Simulation summary

Hf, film, in (10-10) orientation,, approximately 11 Å thick, with Sc on the outermost Hf sites | PBE | electronic DOS in a window of about ±0.2 eV centered on the Fermi energy 1.098 states/eV per atom
L10 PdPt in No. 123, (1 1 0) slab, 17.5 Å thick | rev-vdW-DF2 | electronic DOS in a window of about ±0.2 eV centered on the Fermi energy 1.889 states/eV per atom
Cd<sub>4</sub>SSe<sub>5</sub>Zn<sub>2</sub> in No. 156, Mg incorporated on the Zn sublattice (Mg<sub>Zn</sub>) (site 2 of 2), 1 in every 6 substituted | r²SCAN | lattice parameter a 4.200 Å | c lattice constant 20.75 Å | ⟨d<sub>NN</sub>⟩ (dopant site, 4-fold coordination) 2.601 Å | relative change in mean atomic volume 0.757 %
AgIn<sub>3</sub>Na<sub>2</sub>S<sub>6</sub> in No. 12 | B3LYP (remark: doubtful: it includes the strain energy of another functional's geometry) | mixing enthalpy with respect to R-3m NaInS<sub>2</sub> and R-3m AgInS<sub>2</sub> -9.054 meV per atom
MgCdTe2 in P-4m2, In substituting for Cd, 12.5% In | PBE (remark: doubtful: the moment doesn't fit the electron count, so bands are partly filled on this k-mesh) | calculated maximum gap around the Fermi energy 1.160 eV | calculated gap between the highest occupied and lowest unoccupied levels 0.000 eV
AlGaInP<sub>3</sub> in No. 44, Sn incorporated on the P sublattice (Sn<sub>P</sub>) (next to 2 Al and 2 In), 1 in every 15 substituted | LDA (remark: doubtful) | total spin magnetic moment of the cell 0.000 μ_B | largest local magnetic moment (spin contribution) 0.000 μ_B
CsNa<sub>2</sub>O<sub>6</sub>Rb<sub>3</sub> in No. 25 | MACE-MPA-0 (machine-learned potential) | ΔE<sub>f</sub> -1.09 eV/atom
CdFSbSr in No. 129 | RPBE | elastic tensor component C<sub>33</sub> 48.25 GPa | elastic tensor component C<sub>44</sub> 15.57 GPa
ordered Sc<sub>0.5</sub>Al<sub>0.5</sub>N in No. 31 | MACE-MPA-0+D3(BJ) (machine-learned potential) | G<sub>Hill</sub> 71.53 GPa | E<sub>Hill</sub> 186.3 GPa
ordered CaBr<sub>1.5</sub>Cl<sub>0.5</sub> in No. 6 | PBEsol | average distance between Br and its 3 nearest neighbours 2.873 Å | average distance between Cl and its 3 nearest neighbours 2.735 Å
ordered Ta<sub>0.5</sub>Nb<sub>0.5</sub>N in No. 6 | MACE-MPA-0 (machine-learned potential) | ΔE<sub>f</sub> -1.00 eV/atom
GaB2As3 in Imm2, (100) surface, 7.2 Å film | PBE0@PBE | conduction band minimum below the vacuum level 3.90 eV
NbWSe4 in P-6m2 | PBE | electronic DOS in a window of about ±0.4 eV centered on the Fermi energy 0.390 states/eV per atom
fcc Cu, (0 0 1) slab, 14.3 Å thick | PET-OMAD-S (machine-learned potential) | E<sub>surf</sub> 1.88 J m-2; vs experimental value: Cu (Fm-3m): mean surface energy 1.73 J/m²
HAlO2 in Pa-3, (001) surface, 7.1 Å film | HSE06@PBE | calculated bandgap energy 5.78 eV
MgZnO2 in R-3m, under -1.5% of biaxial strain in the (0001) plane ({111} on the underlying cubic axes) | B3LYP+D3(BJ) | calculated maximum gap around the Fermi energy 5.000 eV | calculated gap between the highest occupied and lowest unoccupied levels 5.000 eV; vs experimental value: Mg0.5Zn0.5O (alloy): band gap 4.5 eV (film, metastable solid solution)
HfOSi in No. 129 | PBEsol | electronic DOS in a window of about ±0.4 eV centered on the Fermi energy 0.191 states/eV per atom
cubic O<sub>3</sub>SrTi in No. 221, La incorporated on the Sr sublattice (La<sub>Sr</sub>), 1 in every 8 substituted | RPBE (remark: doubtful: it includes the strain energy of another functional's geometry) | substitutional energy -1.14 eV
MoSeS in C2/m | PBE+D3(BJ) (remark: doubtful) | m<sub>e</sub>* 0.56 m₀
C<sub>5</sub>Hf<sub>2</sub>Ti<sub>6</sub> in No. 166 | SevenNet-l3i5 (machine-learned potential) | Debye temperature (elastic) 489.9 K
Ag<sub>3</sub>Zn in No. 194, (0001) slab, 6.9 Å thick | LDA (remark: doubtful) | electronic DOS in a window of about ±0.2 eV centered on the Fermi energy 0.292 states/eV per atom
spinel CdCo<sub>2</sub>O<sub>4</sub> | PBEsol+U | calculated bandgap energy 2.24 eV
NiPdSi<sub>2</sub> in No. 31, (1 0 0) slab, 8.5 Å thick | PBE | E<sub>surf</sub> 1.50 J m-2
Pt<sub>3</sub>Si<sub>4</sub>Zr in No. 6, neutral vacancy on the Zr sublattice (V<sub>Zr</sub>), 32-atom supercell | PBE | electronic DOS in a window of about ±0.4 eV centered on the Fermi energy 0.444 states/eV per atom
Mo in Im-3m, (110) surface, 6.7 Å film | PW91 | electronic DOS in a window of about ±0.2 eV centered on the Fermi energy 1.039 states/eV per atom
HfZrN2 in P4/nmm, Cl substituting for N (next to 5 Hf and 1 Zr), 1 in 16 | PBEsol | lattice parameter a 3.232 Å | c lattice constant 9.134 Å | ⟨d<sub>NN</sub>⟩ (dopant site, 6-fold coordination) 2.491 Å | relative change in mean atomic volume 3.024 %
S<sub>4</sub>TaW in No. 187, neutral vacancy on the Ta sublattice (V<sub>Ta</sub>), relative to the pure elements, supercell of 24 atoms | rev-vdW-DF2 | energy of formation 5.34 eV
Cd<sub>3</sub>SSe<sub>2</sub>TeZn in No. 8 | r²SCAN | ΔE<sub>f</sub> -0.71 eV/atom
Ge<sub>2</sub>InSbTe<sub>5</sub> in No. 156, Bi incorporated on the Te sublattice (Bi<sub>Te</sub>) (site 3 of 5), 1 in every 20 substituted | LDA | electronic DOS in a window of about ±0.4 eV centered on the Fermi energy 0.338 states/eV per atom
Te<sub>2</sub>W in No. 160, atomically thin sheet, 1-layer slab | rVV10 | mean distance to the closest neighbouring atom 2.766 Å | thickness d from the bottommost to the topmost atom 3.663 Å | lattice parameter a 3.592 Å
O<sub>3</sub>SiZn in No. 12, (1 0 0) slab, 11.8 Å thick | LDA | conduction band minimum below the vacuum level 5.36 eV
CoCuAl4 in P4/mmm | LDA | electronic DOS in a window of about ±0.4 eV centered on the Fermi energy 0.463 states/eV per atom